Formula; Symmetry; Method; Volume per atom [Å^3/atom]
Sc4Zr2Ti3Al19; P4/mmm; BEEF-vdW; 17.2
Bi3In2O2F11; No. 62; r2SCAN+rVV10; 13.6
CsLa4InTe4; No. 166; r2SCAN+rVV10; 37.5
Cd27Be6Ga2S35; No. 1; HSEsol; 22.2
AuAlSi; F-43m; r²SCAN; 17.7
thorium diphosphate (ThP2O7); No. 19; r²SCAN; 17.4
NiPt; No. 166; r²SCAN; 13.3
NaInHfTeSe6; No. 5; r2SCAN+rVV10; 27.4
Lu5Pt9ZnSn4; No. 82; r²SCAN; 19.1
Mg3Hf3Ni15Si7; No. 160; r²SCAN; 12.8
SbTe5; No. 20; r2SCAN+D4; 35.8
Ta2WMo2O14; No. 31; r2SCAN+rVV10; 13.9